Formula  System  Theory  Lower end of the Si–Si bond-length range [Å]  Longest Si-Si bond distance [Å]
Si(100)-(2×1), with one F on each dimer atom  surface Si atom (bonded to 4 Si; 2.7 Å below the surface's top heavy atom; one of 8 alike)  r2SCAN+rVV10  2.35  2.37